First-principles data

Formula & Case & Functional & Remark & Result \\
\hline
the gas-phase reaction Ti(NMe2)3(OiPr) → Ti(NMe2)3 + OiPr & - & a collision-limit estimate on CCSD(T)//PBE0-D3(BJ) & not checked against measurements & upper bound on log10(k∞/s⁻¹) at 200 °C -32.3; upper bound on log10(k∞/s⁻¹) at 300 °C -23.3; upper bound on log10(k∞/s⁻¹) at 400 °C -16.9 \\
gas-phase reaction AlCl → Al + Cl & - & a collision-limit estimate on ωB97M-V//PBE0-D3(BJ) & not checked against measurements & upper bound on log10(k∞/s⁻¹) at 200 °C -41.7; upper bound on log10(k∞/s⁻¹) at 300 °C -31.8; upper bound on log10(k∞/s⁻¹) at 400 °C -24.8 \\
gas-phase reaction GaH2(OH) → GaH(OH) + H & - & a collision-limit estimate on CCSD(T)//PBE0-D3(BJ) & not checked against measurements & upper bound on log10(k∞/s⁻¹) at 200 °C -20.4; upper bound on log10(k∞/s⁻¹) at 300 °C -14.0; upper bound on log10(k∞/s⁻¹) at 400 °C -9.4 \\
gas-phase reaction RuCl4 → RuCl3 + Cl & - & a collision-limit estimate on PBE0-D3(BJ) & not checked against measurements; a ground state's spin is unsure & upper bound on log10(k∞/s⁻¹) at 200 °C -8.1; upper bound on log10(k∞/s⁻¹) at 300 °C -3.6; upper bound on log10(k∞/s⁻¹) at 400 °C -0.3 \\
gas-phase reaction Ni(C2Me2)(CO)3 → Ni(C2Me2)(CO)2 + CO & C2Me2: 2-butyne & a collision-limit estimate on CCSD(T)//PBE0-D3(BJ) & not checked against measurements & upper bound on log10(k∞/s⁻¹) at 200 °C 10.9; upper bound on log10(k∞/s⁻¹) at 300 °C 11.9; upper bound on log10(k∞/s⁻¹) at 400 °C 12.5 \\
gas-phase reaction Ir(EtCp)(chd) → Ir(chd) + EtCp & chd: 1,3-cyclohexadiene & a collision-limit estimate on r2SCAN-D4//PBE0-D3(BJ) & not checked against measurements & upper bound on log10(k∞/s⁻¹) at 200 °C -32.9; upper bound on log10(k∞/s⁻¹) at 300 °C -23.4; upper bound on log10(k∞/s⁻¹) at 400 °C -16.7 \\
gas-phase reaction TeH(vinyl) → TeH + vinyl & - & a collision-limit estimate on r2SCAN-D4//PBE0-D3(BJ) & not checked against measurements; spin-orbit coupling is treated only roughly & upper bound on log10(k∞/s⁻¹) at 200 °C -9.0; upper bound on log10(k∞/s⁻¹) at 300 °C -4.5; upper bound on log10(k∞/s⁻¹) at 400 °C -1.3 \\
the gas-phase reaction ZrCp(NH2)3 → ZrCp(NH2)2 + NH2 & - & a collision-limit estimate on PBE0-D3(BJ) & not checked against measurements & upper bound on log10(k∞/s⁻¹) at 200 °C -23.3; upper bound on log10(k∞/s⁻¹) at 300 °C -16.0; upper bound on log10(k∞/s⁻¹) at 400 °C -10.9 \\
gas-phase reaction BF3 → BF2 + F & - & a collision-limit estimate on ωB97M-V//PBE0-D3(BJ) & not checked against measurements & upper bound on log10(k∞/s⁻¹) at 200 °C -60.8; upper bound on log10(k∞/s⁻¹) at 300 °C -47.0; upper bound on log10(k∞/s⁻¹) at 400 °C -37.4 \\
gas-phase reaction OsO → Os + O & - & a collision-limit estimate on CCSD(T)//PBE0-D3(BJ) & not checked against measurements; spin-orbit coupling is treated only roughly; a ground state's spin is unsure; the program warned about an electronic state & upper bound on log10(k∞/s⁻¹) at 200 °C -31.5; upper bound on log10(k∞/s⁻¹) at 300 °C -23.3; upper bound on log10(k∞/s⁻¹) at 400 °C -17.4 \\
gas-phase reaction LaCp3(PH3) → LaCp3 + PH3 & - & a collision-limit estimate on ωB97M(2)//PBE0-D3(BJ) & not checked against measurements & upper bound on log10(k∞/s⁻¹) at 200 °C 11.6; upper bound on log10(k∞/s⁻¹) at 300 °C 12.6 \\
gas-phase reaction GeCl3(OtBu) → GeCl2(OtBu) + Cl & - & a collision-limit estimate on r2SCAN-D4//PBE0-D3(BJ) & not checked against measurements & upper bound on log10(k∞/s⁻¹) at 200 °C -23.0; upper bound on log10(k∞/s⁻¹) at 300 °C -16.0; upper bound on log10(k∞/s⁻¹) at 400 °C -11.1 \\
gas-phase reaction SbCl2(NHMe) → SbCl2 + NHMe & - & a collision-limit estimate on CCSD(T)//PBE0-D3(BJ) & not checked against measurements & upper bound on log10(k∞/s⁻¹) at 200 °C -10.0; upper bound on log10(k∞/s⁻¹) at 300 °C -5.0; upper bound on log10(k∞/s⁻¹) at 400 °C -1.5 \\
gas-phase reaction Ti(GeH3)(NMe2)3 → Ti(NMe2)3 + GeH3 & - & a collision-limit estimate on ωB97M-V//PBE0-D3(BJ) & not checked against measurements; unsure, as CCSD(T) disagrees & upper bound on log10(k∞/s⁻¹) at 200 °C -6.6; upper bound on log10(k∞/s⁻¹) at 300 °C -2.3; upper bound on log10(k∞/s⁻¹) at 400 °C 0.8 \\
gas-phase reaction ZrFCl3 → ZrCl3 + F & - & a collision-limit estimate on r2SCAN-D4//PBE0-D3(BJ) & not checked against measurements & upper bound on log10(k∞/s⁻¹) at 200 °C -53.1; upper bound on log10(k∞/s⁻¹) at 300 °C -40.9; upper bound on log10(k∞/s⁻¹) at 400 °C -32.3 \\
gas-phase reaction ZrCl(NMe2)3 → ZrCl(NMe2)2 + NMe2 & - & a collision-limit estimate on ωB97M-V//PBE0-D3(BJ) & not checked against measurements & upper bound on log10(k∞/s⁻¹) at 200 °C -21.4; upper bound on log10(k∞/s⁻¹) at 300 °C -14.1; upper bound on log10(k∞/s⁻¹) at 400 °C -9.1 \\
gas-phase reaction Ti(MeCp)I3 → Ti(MeCp)I2 + I & - & a collision-limit estimate on PBE0-D3(BJ) & not checked against measurements & upper bound on log10(k∞/s⁻¹) at 200 °C -5.7; upper bound on log10(k∞/s⁻¹) at 300 °C -1.7; upper bound on log10(k∞/s⁻¹) at 400 °C 1.2 \\
gas-phase reaction TaCl4(OMe) → TaCl4 + OMe & - & a collision-limit estimate on CCSD(T)//PBE0-D3(BJ) & not checked against measurements & upper bound on log10(k∞/s⁻¹) at 200 °C -25.4; upper bound on log10(k∞/s⁻¹) at 300 °C -17.7; upper bound on log10(k∞/s⁻¹) at 400 °C -12.3 \\
gas-phase reaction BH2(OiPr) → BH2 + OiPr & - & a collision-limit estimate on CCSD(T)//PBE0-D3(BJ) & not checked against measurements & upper bound on log10(k∞/s⁻¹) at 200 °C -46.6; upper bound on log10(k∞/s⁻¹) at 300 °C -35.2; upper bound on log10(k∞/s⁻¹) at 400 °C -27.1 \\
gas-phase reaction [ScH3]2 → 2 ScH3 & - & a collision-limit estimate on ωB97M-V//PBE0-D3(BJ) & not checked against measurements; unsure, as CCSD(T) disagrees & upper bound on log10(k∞/s⁻¹) at 200 °C -6.9; upper bound on log10(k∞/s⁻¹) at 300 °C -2.4; upper bound on log10(k∞/s⁻¹) at 400 °C 0.8 \\
the gas-phase reaction SbMe2(NHMe) → SbMe2 + NHMe & - & a collision-limit estimate on CCSD(T)//PBE0-D3(BJ) & not checked against measurements & upper bound on log10(k∞/s⁻¹) at 200 °C -8.5; upper bound on log10(k∞/s⁻¹) at 300 °C -3.8; upper bound on log10(k∞/s⁻¹) at 400 °C -0.5 \\
gas-phase reaction SnMe3F → SnMe2F + Me & - & a collision-limit estimate on ωB97M-V//PBE0-D3(BJ) & not checked against measurements & upper bound on log10(k∞/s⁻¹) at 200 °C -13.7; upper bound on log10(k∞/s⁻¹) at 300 °C -8.0; upper bound on log10(k∞/s⁻¹) at 400 °C -4.1 \\
gas-phase reaction Ge(dmae)2 → Ge(dmae) + dmae & dmae: 2-dimethylaminoethoxo & a collision-limit estimate on ωB97M-V//PBE0-D3(BJ) & not checked against measurements & upper bound on log10(k∞/s⁻¹) at 200 °C -22.9; upper bound on log10(k∞/s⁻¹) at 300 °C -15.1; upper bound on log10(k∞/s⁻¹) at 400 °C -9.7 \\
gas-phase reaction SbMe2Cl → SbMe2 + Cl & - & a collision-limit estimate on PBE0-D3(BJ) & not checked against measurements & upper bound on log10(k∞/s⁻¹) at 200 °C -21.8; upper bound on log10(k∞/s⁻¹) at 300 °C -15.1; upper bound on log10(k∞/s⁻¹) at 400 °C -10.5 \\
gas-phase reaction Si2H6 → SiH3 + SiH3 & - & a collision-limit estimate on ωB97M-V//PBE0-D3(BJ) & not checked against measurements & upper bound on log10(k∞/s⁻¹) at 200 °C -17.7; upper bound on log10(k∞/s⁻¹) at 300 °C -11.5; upper bound on log10(k∞/s⁻¹) at 400 °C -7.2 \\
gas-phase reaction BF3(thf) → BF3 + THF & thf: tetrahydrofuran & a collision-limit estimate on PBE0-D3(BJ) & not checked against measurements & upper bound on log10(k∞/s⁻¹) at 200 °C 11.2; upper bound on log10(k∞/s⁻¹) at 300 °C 12.4 \\
the gas-phase reaction Li(thd) → Li + thd & thd: 2,2,6,6-tetramethyl-3,5-heptanedionato & a collision-limit estimate on PBE0-D3(BJ) & not checked against measurements & upper bound on log10(k∞/s⁻¹) at 200 °C -34.0; upper bound on log10(k∞/s⁻¹) at 300 °C -24.9; upper bound on log10(k∞/s⁻¹) at 400 °C -18.5 \\
gas-phase reaction AlH2(OMe) → AlH2 + OMe & - & a collision-limit estimate on CCSD(T)//PBE0-D3(BJ) & not checked against measurements & upper bound on log10(k∞/s⁻¹) at 200 °C -35.8; upper bound on log10(k∞/s⁻¹) at 300 °C -26.5; upper bound on log10(k∞/s⁻¹) at 400 °C -19.9 \\
gas-phase reaction RhCl(CO)2 → Rh(CO)2 + Cl & - & a collision-limit estimate on ωB97M-V//PBE0-D3(BJ) & not checked against measurements & upper bound on log10(k∞/s⁻¹) at 200 °C -22.7; upper bound on log10(k∞/s⁻¹) at 300 °C -15.8; upper bound on log10(k∞/s⁻¹) at 400 °C -10.9 \\
gas-phase reaction Zr(SiH3)(NMe2)3 → Zr(SiH3)(NMe2)2 + NMe2 & - & a collision-limit estimate on r2SCAN-D4//PBE0-D3(BJ) & not checked against measurements & upper bound on log10(k∞/s⁻¹) at 200 °C -19.7; upper bound on log10(k∞/s⁻¹) at 300 °C -12.7; upper bound on log10(k∞/s⁻¹) at 400 °C -7.7 \\
the gas-phase reaction Mn(CO)5 → Mn(CO)4 + CO & - & a collision-limit estimate on PBE0-D3(BJ) & not checked against measurements; a ground state's spin is unsure & upper bound on log10(k∞/s⁻¹) at 200 °C -1.5; upper bound on log10(k∞/s⁻¹) at 300 °C 1.9; upper bound on log10(k∞/s⁻¹) at 400 °C 4.3 \\
gas-phase reaction MnCp(CO)2(SMe2) → MnCp(CO)(SMe2) + CO & - & a collision-limit estimate on PBE0-D3(BJ) & not checked against measurements & upper bound on log10(k∞/s⁻¹) at 200 °C 1.0; upper bound on log10(k∞/s⁻¹) at 300 °C 4.2; upper bound on log10(k∞/s⁻¹) at 400 °C 6.5 \\